DFT results

## ordered Zr0.5Ti0.5O2 (#31), (100)-oriented surface, 5.8 Å thin film
optB88-vdW results
electron affinity: 3.62 eV

## FePt4Ni3 (P-4m2), neutral Fe vacancy, 32-atom cell
DFT-LDA results
remark: doubtful
net spin moment of the cell: 18.82 μB

## NbSSe (P-6m2), neutral Nb vacancy (site 1 of 3), 36-atom cell
GFN1-xTB (tight binding) results
density of states within about 0.4 eV of the Fermi level: 1.106 states/eV per atom

## PdAu (R-3m), (10-10) surface, 5.7 Å film
GGA-PBEsol results
mean distance to the nearest neighbour: 2.725 Å
distance between the film's outermost nuclei: 4.850 Å
shortest distance between two atoms: 2.668 Å

## Al2B3N5 (#5), (100)-oriented surface, 12.5 Å thin film
HSE06@PBE results
computed band gap: 4.96 eV

## CdI2-type SnSe2, nanosheet, number of layers: 1
rev-vdW-DF2 results
ionization energy: 6.16 eV

## ordered Mo0.5W0.5O3 (#99)
r2SCAN meta-GGA results
remark: doubtful
electron effective mass: 0.26 electron masses

## Mn2CoCuSb2 (#115)
GGA-PBE results
density of states within about 0.4 eV of the Fermi level: 0.336 states/eV per atom
spin polarisation near the Fermi level: 60.34 %
largest spin moment on one atom: 3.516 μB

## RuIrSi4 (#166)
optB88-vdW results
remark: doubtful: it includes the strain energy of another functional's geometry
formation energy: -0.27 eV per atom

## TaVC (#156)
GGA-PBEsol results
density of states within about 0.2 eV of the Fermi level: 0.388 states/eV per atom
shear modulus (Hill average): 128.6 GPa
Young's modulus (Hill average): 329.4 GPa
elastic constant C11: 473.2 GPa
elastic constant C12: 150.6 GPa
elastic constant C13: 131.3 GPa

## TaPO5, thin film exposing the (100) face, thickness t ≈ 10 Å (ordered-cell indices)
GGA-PBE results
electron affinity: 4.98 eV

## Mg2TeSe (P-4m2), Br substituting for Te, 1 in 8
LAK results
remark: doubtful: it includes the strain energy of another functional's geometry
substitution energy: 0.86 eV

## orthorhombic perovskite ScAlO3, arsenic dopant on an oxygen site (site 1 of 2), x_As = 8.33%
GGA-PBE results
mean distance from the doped site to its 4 nearest neighbours: 2.689 Å
change in volume per atom: 25.07 %

## NbAsP (C2/m), O substituting for P, 1 in 12
DFT-LDA results
density of states within about 0.4 eV of the Fermi level: 0.216 states/eV per atom

## FePtNi2 (Pmmm), (110) surface, 8.4 Å film
r2SCAN meta-GGA results
density of states within about 0.2 eV of the Fermi level: 0.852 states/eV per atom
spin polarisation near the Fermi level: -60.24 %
largest spin moment on one atom: 3.256 μB

## GeSc2Se2Te2 (Imm2)
revTPSS results
remark: doubtful: it includes the strain energy of another functional's geometry
formation energy: -1.04 eV per atom

## TiTa2Si6 (#21), (001)-oriented surface, 19.7 Å thin film
vdW-DF2 results
remark: doubtful: it includes the strain energy of another functional's geometry
surface energy: 1.94 J/m²

## Ti3MoSi4 (#6), tin dopant on a silicon site (site 4 of 4), x_Sn = 6.25%
GGA-PBEsol results
density of states within about 0.4 eV of the Fermi level: 0.607 states/eV per atom

## InS (#194), nanosheet, 3 monolayers
r2SCAN+D3(BJ) results
electron affinity: 4.56 eV

## TiNbO4 (#119), (100)-oriented surface, 5.9 Å thin film
PET-OMat-S (machine-learned potential) results
surface energy: 0.60 J/m²

## Cu3Al5 (Pmm2), neutral Al vacancy (site 2 of 4), 32-atom cell
GGA-PBE results
mean outward shift of the defect site's first shell of neighbours: -0.052 Å
largest shift of a host atom: 0.396 Å

## CdCl2-type CoCl2 (#166), nanosheet, 5 monolayers
r2SCAN+rVV10 results
largest spin moment on one atom: 2.603 μB

## Nb3W3C5 (#8)
GGA-PBEsol results
formation energy: -0.31 eV per atom

## PbCdSTe (#8)
RPBE results
volume: 29.0 Å³ per atom